Computed values

Crystal, Case, Method, Remark, "Si 2p3/2 binding energy (referenced to the vacuum level of the adsorbate-free surface, calibrated to one measured line) [eV]", E_B(Si 2p3/2) − E_B(substrate Si 2p3/2) [eV]
bare Si(100) in the p(2×2) buckled-dimer reconstruction, "surface Si atom (bonded to 3 Si, and to F of the adsorbate; 0.3 Å below the adsorbate-free surface's top heavy atom) beside reacted BF3 (split into BF2 (on Si) and F (on Si)), coverage 0.85 per nm²", HSE06 ΔSCF on r2SCAN+rVV10 geometries, "its lab check passed, but had no case like this; other products may be lower", 105.62, 1.32